- WFe2Ni (P4/mmm), +1.6% biaxial strain in the (001) plane, other dimensions held: PET-OMat-S (machine-learned potential) E_strained − E_unstrained 6.835 meV per atom, mean biaxial stress (tension positive) 5.150 GPa
- tetragonal NpPd2Si2 (#139), +3.6% biaxial strain in the (110) plane: CHGNet 0.3.0 (machine-learned potential) (remark: not the ground state) E_strained − E_unstrained 18.89 meV per atom, mean biaxial stress (tension positive) 5.383 GPa
- monoclinic Mn2FePtNi8 (#8), +0.8% biaxial strain in the (100) plane: PET-OMat-S (machine-learned potential) E_strained − E_unstrained 1.575 meV per atom, mean biaxial stress (tension positive) 2.679 GPa
- orthorhombic perovskite strontium zirconium oxide (#62), +2% biaxial strain in the (100) plane: rigid-ion Morse (force field) E_strained − E_unstrained 9.140 meV per atom, mean biaxial stress (tension positive) 5.080 GPa